Formula	Space group	Method	Remark	Mixing energy relative to MgBeSi₂As₄ and MgBeSi₂P₄ in the I4̄ structure [meV per atom]
MgBeSi2As3P	P1	optB86b-vdW	doubtful: it includes the strain energy of another functional's geometry	2.938